{"compound": "ZnS", "space_group": "P3m1", "system": "Bi substituting for S, 1 in 18", "method": "PBE", "remark": "doubtful: the moment doesn't fit the electron count, so bands are partly filled on this k-mesh", "total magnetization of the cell [μB]": 0.779, "largest on-site spin moment [μB]": 0.215}
{"compound": "cubic SrHfO3", "system": "neutral V_Hf, 40-atom cell", "method": "PBE", "remark": "doubtful: the moment doesn't fit the electron count, so bands are partly filled on this k-mesh", "total magnetization of the cell [μB]": 2.339, "largest on-site spin moment [μB]": 0.330}
{"compound": "NiO", "space_group": "R-3m", "system": "Fe_Ni, 1 in 14", "method": "r2SCAN", "total magnetization of the cell [μB]": 2.001, "largest on-site spin moment [μB]": 3.531}
{"compound": "TaNbO5", "space_group": "Immm", "system": "Hf_Nb, 1 in 4", "method": "optB88-vdW", "remark": "doubtful", "total magnetization of the cell [μB]": 0.001, "largest on-site spin moment [μB]": 0.000}
{"compound": "Mg2SnGeN4", "space_group": "Pc", "system": "C substituting for N (site 4 of 4), 12.5% C", "method": "r2SCAN", "total magnetization of the cell [μB]": 1, "largest on-site spin moment [μB]": 0.375}
{"compound": "ordered HgS0.8Te0.2", "space_group": "I-4m2", "system": "Bi_Te, 1 in 5", "method": "LAK", "remark": "doubtful: the moment doesn't fit the electron count, so bands are partly filled on this k-mesh", "total magnetization of the cell [μB]": 1.25, "largest on-site spin moment [μB]": 0.427}
{"compound": "rutile NiF2", "space_group": "P42/mnm", "system": "neutral F vacancy, 24-atom cell", "method": "LDA+U", "total magnetization of the cell [μB]": 0.984, "largest on-site spin moment [μB]": 1.827}
{"compound": "ordered InSe0.75S0.25", "space_group": "P3m1", "system": "Pb_In (site 4 of 4), under +1% of biaxial strain in the (0001) plane, 6.25% Pb", "method": "LDA", "remark": "doubtful: the moment doesn't fit the electron count, so bands are partly filled on this k-mesh", "total magnetization of the cell [μB]": 0.585, "largest on-site spin moment [μB]": 0.160}
{"compound": "InGaAl2P4", "space_group": "R3m", "system": "neutral Ga-on-P antisite (next to 3 Al and 1 Ga), 32-atom cell", "method": "revPBE", "remark": "doubtful", "total magnetization of the cell [μB]": 0.113, "largest on-site spin moment [μB]": 0.014}
{"compound": "Si2GeSn", "space_group": "P3m1", "system": "Ga substituting for Si (next to 1 Si and 3 Sn), 1 in 18", "method": "HSE06", "remark": "doubtful", "total magnetization of the cell [μB]": 2.995}
{"compound": "Zn2Sn3O8", "space_group": "P6_3mc", "system": "P_O (next to 3 Sn), 1 in 16", "method": "LDA", "total magnetization of the cell [μB]": 0.934, "largest on-site spin moment [μB]": 0.465}
{"compound": "rhombohedral BiFeO3", "space_group": "R3c", "system": "neutral F_i, 30-atom cell", "method": "LDA", "total magnetization of the cell [μB]": 1, "largest on-site spin moment [μB]": 3.915}